Within PBEsol, Ta16CaPd15 (I4mm) is found to have an electronic DOS in a window of about ±0.4 eV centered on the Fermi energy of 0.734 states/eV per atom.
An In dopant on an Ag site in monoclinic Ag2Ga9Mg3 (C2/m, #12) (1-in-4 replacement) was studied in r2SCAN, where its electronic DOS in a window of about ±0.4 eV centered on the Fermi energy equals 0.309 states/eV per atom.
hexagonal ordered Ta0.6Nb0.4N (P-6m2, #187) was studied in r2SCAN, where its electronic DOS in a window of about ±0.4 eV centered on the Fermi energy equals 0.082 states/eV per atom.
A Ta dopant on a Ca site in tetragonal Ca6Se8Y (I4/mmm, #139) (1-in-12 replacement) was studied in r2SCAN+SOC, where its electronic DOS in a window of about ±0.4 eV centered on the Fermi energy equals 0.210 states/eV per atom.
Within PBEsol, Sr2Pt3ZnGe4 (P-4m2) is found to have an electronic DOS in a window of about ±0.4 eV centered on the Fermi energy of 0.425 states/eV per atom.
tetragonal Ga2Ni5Sb (I4/mmm, #139) was studied in HISS, where its electronic DOS in a window of about ±0.4 eV centered on the Fermi energy equals 0.343 states/eV per atom.
Within r2SCAN+rVV10, trigonal Hf2S10TiV2 (P-3m1, #164) is found to have an electronic DOS in a window of about ±0.4 eV centered on the Fermi energy of 0.320 states/eV per atom, a degree of spin polarisation around E_F of 79.17 % and a largest local spin magnetic moment μ_spin of 1.247 μ_B.
Within r2SCAN+SOC, tetragonal NbTa4W11 (P-4m2, #115) is found to have an electronic DOS in a window of about ±0.4 eV centered on the Fermi energy of 0.443 states/eV per atom.
Within r2SCAN+rVV10, an As dopant on a N site (site 2 of 4) in monoclinic C3N4Zr7 (Cm, #8) (1-in-12 replacement) is found to have an electronic DOS in a window of about ±0.4 eV centered on the Fermi energy of 0.246 states/eV per atom.
orthorhombic GeMoZr (Pnma, #62) was studied in r2SCAN+rVV10, where its electronic DOS in a window of about ±0.4 eV centered on the Fermi energy equals 0.437 states/eV per atom.
orthorhombic Al4NbRuTi2 (Pmmm, #47) was studied in r2SCAN-L, where its electronic DOS in a window of about ±0.4 eV centered on the Fermi energy equals 0.643 states/eV per atom.
rhombohedral CSe3Ta3 (R-3, #148) was studied in vdW-DF3-opt2, where its electronic DOS in a window of about ±0.4 eV centered on the Fermi energy equals 0.408 states/eV per atom.